When monoclinic Ag2AlLa8 (010) in C2/m (7.7 Å film) is calculated with DFT-PBEsol (remark: doubtful: the cells may differ in a second way, such as a distortion that only some of them made, so their differences needn't come from the stated change), the surface energy σ is 0.90 J m-2.
We ran DFT-PBEsol on the (101) surface of MoCo8 in I4/mmm (12.7 Å film) (remark: doubtful) and found that its surface energy σ is 3.07 J m-2.
When rhombohedral Cu6Pt (10-11) in R-3m (3.5 Å film) is calculated with DFT-PBEsol, the surface energy σ is 1.77 J m-2.
We ran PET-OMAD-S (machine-learned potential) on tetragonal CuHf4Zn3 (110) in P4/mmm (11.4 Å film) and found that its surface energy σ is 1.87 J m-2.
When the (010) surface of Mg5La6Ag in Cmmm (16.5 Å film) is calculated with BEEF-vdW (remark: doubtful: it includes the strain energy of another functional's geometry), the surface energy σ is 0.92 J m-2.
We ran DFT-PBEsol on orthorhombic bismuth fluoride (100) in Cmcm (9.5 Å film) and found that its surface energy σ is 0.50 J m-2.
We ran DFT-r2SCAN on tetragonal Te2Y (100) in P4/nmm (15.3 Å film) and found that its surface energy σ is 0.38 J m-2.
We ran r2SCAN+SOC on the (110) surface of La2NSeF in C2/m (11.4 Å film) (remark: doubtful: it includes the strain energy of another functional's geometry) and found that its surface energy σ is 0.90 J m-2.
We ran DFT-r2SCAN on orthorhombic CuRb2S4Ta (100) in Fddd (5.5 Å film) and found that its surface energy σ is 0.99 J m-2.
When the (100) surface of La3B4 in Immm (7.9 Å film) is calculated with AM05 (remark: doubtful: it includes the strain energy of another functional's geometry), the surface energy σ is 1.71 J m-2.
When the (110) surface of RaPo in Fm-3m (12.9 Å film) is calculated with DFT-PBEsol, the surface energy σ is 0.50 J m-2.
When monoclinic ordered GaP0.2As0.4Sb0.4 (010) in Cm (4.1 Å film) is calculated with MACE-MPA-0 (machine-learned potential), the surface energy σ is 0.44 J m-2.
When cubic CoRuSc2 (110) in Fm-3m (8.8 Å film) is calculated with AM05 (remark: doubtful: it includes the strain energy of another functional's geometry), the surface energy σ is 2.20 J m-2.
When monoclinic Co4Ni8Pt (100) in C2/m (3.9 Å film) is calculated with SevenNet-0 (machine-learned potential), the surface energy σ is 2.49 J m-2.
We ran DFT-r2SCAN on tetragonal Al4LaY5 (110) in P4/mmm (7.5 Å film) (remark: doubtful: the cell's symmetry or starting geometry may have kept it from a lower structure) and found that its surface energy σ is 1.11 J m-2.
When monoclinic lanthanum dititanate (110) in C2/m (11.6 Å film) is calculated with DFT-PBEsol, the surface energy σ is 0.79 J m-2.